Cd5HgS5Se (P3m1), at 0.5 GPa by r²SCAN+rVV10 → hole conductivity effective mass (directional harmonic mean) 0.340 m_0
TaTiC2 (P4/mmm), uniaxially strained by -1% along [100] by r2SCAN → mean atomic volume 10.6 Å³/atom
ZrGeO4 (P2/c) by PBE → crystallographic density D_x 4.963 g/cm^3, mean nearest-neighbour distance 1.932 angstrom, lattice parameter a 5.477 angstrom, lattice constant b 5.502 angstrom, c 5.734 angstrom, cell angle beta (conventional cell) 118.1 °
ordered CoSn0.5Si0.5 (Imm2), biaxial ε_∥ = -1%, (100) plane by PBE → calculated band gap E_g 0.00 eV
Al5GaN6 (P3m1) by SevenNet-0 (machine-learned potential) → mean atomic volume 10.8 Å³/atom
Al3In2N2As3 (R3m) by optB88-vdW → mean atomic volume 20.3 Å³/atom
InGaO3 (R32), ε = +1.5% along [0001], all other strain components zero by r2SCAN (remark: doubtful) → hole conductivity effective mass (directional harmonic mean) 2.518 m_0
ordered Ga0.8In0.2N (R-3m), biaxial ε_∥ = +1%, (0001) plane by PBE+D3 → CBM effective mass 0.22 m_0
BaGeF6 (R-3m), biaxial ε_∥ = +2.4%, (0001) plane by PBE → lattice parameter a 7.677 angstrom, c 7.134 angstrom, crystallographic density D_x 4.432 g/cm^3, mean nearest-neighbour distance 1.968 angstrom, smallest first-neighbour distance of fluorine 1.839 angstrom, maximum first-shell F–neighbour separation r_max 1.839 angstrom; vs lab value: unstrained BaGeF6 (BaSiF6 type, R-3m): a = 7.3, c = 7.11 Å; unstrained BaGeF6 (R-3m): density 4.56 g/cm³
Cu2S (Fm-3m) by PBEsol → G_Hill 24.54 GPa, polycrystalline Young's modulus (Hill) 68.63 GPa, C44 36.70 GPa, polycrystalline shear wave velocity 1.953 km s⁻¹, θ_D from elastic constants 275.1 K; vs lab value: Debye temperature 145 K (superionic cubic)
CdBr2, atomically thin sheet by rSCAN → CBM effective mass 0.38 m_0
Cu2AuI3 (P3m1), ε = +2.4% along [11-20], all other strain components zero by PBEsol → mean nearest-neighbour distance 2.626 angstrom, smallest first-neighbour distance of iodine 2.594 angstrom, maximum first-shell I–neighbour separation r_max 2.804 angstrom
SnTh2 (I4/mcm) by r2SCAN → mean atomic volume 31.3 Å³/atom
MnSbO3 (R3m) by PBEsol → enthalpy of formation -1.48 eV per atom
NiPt (R-3m) by AM05 → magnetization M 0.46 μ_B/atom; vs lab value: NiPt (disordered, Fm-3m): saturation moment per atom 0.25 μB (disordered, vibrating sample magnetometer)
GeTe, atomically thin sheet by r2SCAN → lattice parameter a 4.185 angstrom, lattice constant b 4.495 angstrom, mean nearest-neighbour distance 2.715 angstrom, separation of the outermost nuclei along the surface normal 2.917 angstrom, smallest first-neighbour distance of tellurium 2.715 angstrom, maximum first-shell Te–neighbour separation r_max 3.369 angstrom